Compound & Symmetry & Theory & DOS(E_F) [per eV per atom] \\
\hline
CeAuGe & P63mc, #186 & r2SCAN meta-GGA & 0.084 \\
PtAuZn6 & C2/m, #12 & r2SCAN meta-GGA & 0.24 \\
NbRhAs2 & Pnma, #62 & r2SCAN meta-GGA & 0.43 \\
Ca3Ag4Ge4 & Immm, #71 & r2SCAN meta-GGA & 0.44 \\
LiCePu2S4 & P2/m & r2SCAN meta-GGA & 0.47 \\
ScRuAl2 & P21/m, #11 & r2SCAN meta-GGA & 0.43 \\
Y6NiIr5 & Cmmm & r2SCAN meta-GGA & 0.37 \\
Pd3PtZn4 & Pmmm, #47 & r2SCAN meta-GGA & 0.28 \\
Yb2SnGe2 & P4/mbm, #127 & r2SCAN meta-GGA & 0.74 \\
Y2RhB10 & Pbam, #55 & r2SCAN meta-GGA & 0.15 \\
Yb5Si3O12S & P63/m, #176 & r2SCAN meta-GGA & 0.91 \\
La5NSe4 & I4/mmm, #139 & r2SCAN+rVV10 & 0.46 \\
Ca3NiIn3Ge2 & P-62m & r2SCAN meta-GGA & 0.25 \\
ZrPdCuSi2 & I-4m2 & r2SCAN meta-GGA & 0.26 \\
ordered ScPtIn1.5Al0.5 & Cm, #8 & r2SCAN meta-GGA & 0.39 \\
Sc8GaAl2 & Immm, #71 & r2SCAN meta-GGA & 0.67 \\
Zr2Ti3Bi2 & C2/m, #12 & r2SCAN meta-GGA & 0.45 \\
AgAl & Pmmn, #59 & r2SCAN meta-GGA & 0.22 \\
BaPb2Sb2 & R-3m, #166 & r2SCAN+rVV10 & 0.009 \\
Y2ZnS & Cmcm, #63 & r2SCAN meta-GGA & 0.58 \\
Ca2LaIr2 & Immm, #71 & r2SCAN meta-GGA & 0.48 \\
ZrPdGa2 & Cmcm, #63 & r2SCAN meta-GGA & 0.46 \\
NiRh2Pt9 & P4/mmm & r2SCAN meta-GGA & 1.19 \\
InMo3Se3 & P63/m, #176 & r2SCAN+rVV10 & 0.015 \\
TiWCo6 & Cmmm, #65 & r2SCAN meta-GGA & 0.52 \\
MnPd8Cu2 & C2/m & r2SCAN meta-GGA & 0.82 \\
Mn3Ir & P4/mmm, #123 & r2SCAN meta-GGA & 0.46 \\
Ba3Ge5 & Cmcm, #63 & r2SCAN meta-GGA & 0.44 \\
Ti4Fe7Ge6 & Im-3m & r2SCAN meta-GGA & 0.53 \\
ordered Nb5Sn1.5Ge1.5 & Fmm2, #42 & r2SCAN meta-GGA & 0.49 \\
Ca2CeN2 & R-3m, #166 & r2SCAN+rVV10 & 0.58 \\
LaPt2SbAs & P4/nmm, #129 & r2SCAN meta-GGA & 0.28 \\